Calculated properties

Formula & Space group & Case & Method & Remark & Result \\
\hline
H$_2$* → 2 H* on EtCp-precovered Rh(211) (2.2 EtCp/nm²) & - & 1.78 nm² surface supercell & optB88-vdW//rev-vdW-DF2 & not checked against measurements; it may split as it lands; the search may have missed a lower arrangement of the layer & ΔE$_{rxn}$ (species adsorbed separately) -0.74 eV \\
amorphous phase of In-Ga-Zn-O with 1:4:1 cation stoichiometry & - & O atom (bonded to 1 In, 2 Ga and 1 Zn; 3.12 Å from the defect) at interstitial H (charge -1; as H on metal; nearest metals In at 1.8 Å, Ga at 2.2 Å, Ga at 2.5 Å, Ga at 2.7 Å and In at 2.8 Å) & r2SCAN & such values missed their lab check; a learned potential made the glass; usually not the lowest form at this charge; includes a lasting rearrangement of the glass & electric quadrupole coupling constant C_Q of the O-17 nucleus 2.87 MHz; quadrupole asymmetry parameter η 0.64 \\
a-HfO$_2$ (6.7 F/nm²) & - & Cl atom (bonded to Ti; Cl-Ti 2.20 Å) of intact adsorbed TiCl4, surface coverage 0.84 nm⁻² & r2SCAN+rVV10 & one small patch, and a learned potential made the glass; the surface is metastable, as it has a lower form; a bond of the surface opens & vertical distance above the highest heavy atom of the adsorbate-free surface 0.8 Å \\
CH$_3$CHCH$_2$ on Al-terminated Ni$_2$Al$_3$(10$\bar{1}$1) & - & - & rev-vdW-DF2 & this method missed its lab check on binding energies & adsorption Gibbs free energy ΔG$_{ads}$(T, p) at T = 200 °C and p = 10 Pa, harmonic approximation -0.28 eV; adsorption Gibbs free energy ΔG$_{ads}$(T, p) at T = 300 °C and p = 10 Pa, harmonic approximation -0.01 eV; adsorption Gibbs free energy ΔG$_{ads}$(T, p) at T = 400 °C and p = 10 Pa, harmonic approximation 0.25 eV \\
amorphous InGaO_x (In/Ga = 3/1) & - & O atom (bonded to 1 In and 2 Ga at 1.85 to 2.14 Å), defect-free, melt-quenched sample 7 & r2SCAN with semicore states & such values missed their lab check; a learned potential made the glass & electric quadrupole coupling constant C_Q of the O-17 nucleus 5.24 MHz \\
molecular O$_2$ interstitial defect in amorphous InZnO (In/Zn = 1/5) & - & - & HSE06 (relaxed in HSE06) & a learned potential made the glass; not checked against measurements, and a related check on crystals missed & standard deviation of the (0/-2) charge transition level across sites adjacent to voids 0.25 eV; standard deviation of the (0/-1) charge transition level across sites adjacent to voids 0.28 eV \\
cubic Y2O3 & Ia-3 & vacancy of Y, on the Y site with 6 O neighbours at a mean 2.28 Å, net spin 0 μB at charge -1 and 1 μB at charge -2, in a metastable form at charge -2 & HSE06 & one charge is never the lowest (negative U); a lower electronic state was found; one vibration describes it poorly; such values missed their lab check & dimensionless Huang–Rhys coupling constant S for the defect relaxing in charge state -1 from its charge -2 geometry 24; 1D effective phonon energy ħΩ, charge -1, -1/-2 CCD 111 meV; 1D effective phonon energy ħΩ, charge -2, -1/-2 CCD 40 meV \\
clean (0001)-oriented β-Si$_3$N$_4$ surface & - & etch step Br2(g) → Br (on 1 N and 1 Si) + Br (on 1 Si) (Br2 breaking its Br-Br bond), 1.50 nm² supercell & r2SCAN+rVV10 & the surface is metastable, as it has a lower form & dipole change Δμ per cell along the outward surface normal (adsorbed-product state minus starting surface) 0.04 e Å \\